* BiSb (No. 44): hybrid DFT (HSE06) computed band gap with SOC 0.00 eV
* Pu(TeO3)2 (P21/c): r2SCAN+U J<sub>s</sub> 0.34 T